{"formula": "gas-phase dissociative ionization e⁻ + PH2(NEt2) → PH2 + NEt2⁺ (rearranged) + 2 e⁻", "xc": "CCSD(T)//ωB97X-D3(BJ)", "remark": "not checked against measurements", "thermochemical threshold energy at 0 K [eV]": 7.87}
{"formula": "O vacancy holding one H in amorphous Ga-Zn oxide (Ga:Zn = 1:5)", "case": "mean over sites, Fermi level at the conduction band minimum, against ½O2 and ½H2", "xc": "HSE06 (relaxed in HSE06)", "remark": "a learned potential made the glass; not checked against measurements; some of its traps are shallow in r2SCAN, and may ionise in a larger cell", "formation energy (charge -1) [eV]": 4.29}
{"formula": "second transition state in the aqueous cleavage of the Si-Si bond of Si(OH)3-SiH2BH3⁻ (a cluster model of boron-doped silicon) by HF", "case": "3 further explicit waters, etchant at 1 mol/L, associative path; at this point: Si-Si breaks and 2 H transfers", "xc": "ωB97M-V/SMD//B3LYP-D4", "Si-Si Wiberg bond order (bond to the leaving group)": 0.26, "intrinsic atomic orbital charge on the central Si [e]": 1.90, "intrinsic atomic orbital charge on the leaving Si [e]": -0.22}
{"formula": "pristine copper (111) substrate", "case": "surface Cu atom (bonded to 9 Cu, and to Cl and Zr of the adsorbate; 0.1 Å above the adsorbate-free surface's top heavy atom; one of 4 alike) beside intact adsorbed ZrCl4, coverage 1.14 per nm²", "xc": "r2SCAN+rVV10", "shortest bond length Cu-Cu [Å]": 2.52, "longest bond length Cu-Cu [Å]": 2.61, "bond length Cu-Cl (to the adsorbate) [Å]": 2.49, "bond length Cu-Zr (to the adsorbate) [Å]": 3.26}
{"formula": "first transition state in the aqueous cleavage of the Si-N bond of SiF-NH at a corner of the cage Si4(NH)6, whose other corners bear H (a cluster model of silicon nitride) by acid hydrolysis with H3O⁺", "case": "3 further explicit waters, etchant at 1 mol/L, associative path; at this point: Si-O forms", "xc": "ωB97M-V/SMD//B3LYP-D4", "Si-N Wiberg bond order (bond to the leaving group)": 0.55, "intrinsic atomic orbital charge on the central Si [e]": 1.85, "intrinsic atomic orbital charge on the leaving N [e]": -0.95, "Si-O Wiberg bond order (forming bond)": 0.12}
{"formula": "gas-phase dissociative electron attachment e⁻ + Pd(allyl)(NH2) → Pd(NH2) + allyl⁻", "xc": "PBE0-D3(BJ)//ωB97X-D3(BJ)", "remark": "not checked against measurements", "thermochemical threshold energy at 0 K [eV]": 2.24}
{"formula": "titanium carbide (TiC)", "sg": "Fm-3m, cubic", "case": "Pt_i center", "xc": "optB86b-vdW on r2SCAN geometries", "remark": "not checked against measurements; it pushes an atom of C off its site", "solution energy (against bulk Pt) [eV]": 6.90}
{"formula": "SiH2CH2CHCH2* → CH2CHCH2* + SiH2* on Si-terminated IrSi(011) (b < a < c)", "xc": "harmonic transition-state theory on RPBE//rev-vdW-DF2", "log10 of the forward rate constant in s⁻¹ (200 °C)": 9.0, "log10 of the forward rate constant in s⁻¹ (300 °C)": 9.9, "log10 of the forward rate constant in s⁻¹ (400 °C)": 10.6, "log10 of the backward rate constant in s⁻¹ (300 °C, per site at unit coverages)": 7.5}
{"formula": "chlorine-passivated silicon (001) 2×1 surface having SB steps with rebonded edge atoms", "case": "reaction Si2H6(g) + Cl* → SiH3* + SiH3Cl(g) (exchange with a surface group; the two bonds swap partners) at a surface Si atom that is rebonded to a step, 4.73 nm² cell", "xc": "transition-state theory on rev-vdW-DF2//r2SCAN+rVV10", "remark": "not checked against measurements", "log10 of the rate of crossing the barrier in s⁻¹ (from the gas at 1 Torr, per free site, 400 °C)": -12.8, "log10 of the rate of crossing the barrier in s⁻¹ (from the gas at 1 Torr, per free site, 600 °C)": -9.4, "log10 of the rate of crossing the barrier in s⁻¹ (from the gas at 1 Torr, per free site, 800 °C)": -7.3, "log10 of the rate of crossing the barrier in s⁻¹ (from the gas at 1 Torr, per free site, 1000 °C)": -5.8, "log10 of the rate constant of crossing the barrier in s⁻¹ (from the adsorbed state, 400 °C)": -4.3, "log10 of the rate constant of crossing the barrier in s⁻¹ (from the adsorbed state, 600 °C)": -0.6}
{"formula": "β-gallium oxide", "sg": "C2/m, monoclinic", "case": "N_i center, charge -1, on the O site with 3 Ga at 1.84 to 1.94 Å, atom: Ga with 5 O at 1.95 to 2.10 Å and 1 N at 1.99 Å, 2.0 Å from the defect", "xc": "r2SCAN", "Bader charge of Ga (ground state) [e]": 1.93, "change in the Bader charge of Ga (from the perfect crystal) [e]": -0.07}
{"formula": "elementary step CH3CH(CH3)CH3* → CH3CH(CH2)CH3* + H* at the Al/Rh-terminated (110) surface of RhAl", "xc": "harmonic transition-state theory on RPBE//rev-vdW-DF2", "log10 of the backward rate constant in s⁻¹ (300 °C, per site at unit coverages)": 9.2, "log10 of the reaction probability per collision from the gas (300 °C)": -13.4}
{"formula": "CH2NH2(ads) → CH2(ads) + NH2(ads) on Mo(111)", "xc": "harmonic transition-state theory on rev-vdW-DF2", "remark": "this method missed its lab check on barriers", "log10 of the forward rate constant in s⁻¹ (200 °C)": 5.3, "log10 of the forward rate constant in s⁻¹ (300 °C)": 6.8, "log10 of the forward rate constant in s⁻¹ (400 °C)": 7.9, "log10 of the backward rate constant in s⁻¹ (300 °C, per site at unit coverages)": -1.5}